Calculated properties

When the (110) surface of ScTaO4 (I41md) (7.1 Å film) is calculated with GGA-PBE, the ionization potential is 7.69 eV. When the O_C defect in a sheet of C (1/32 substitution) is calculated with PW91, the ionization potential is 4.00 eV.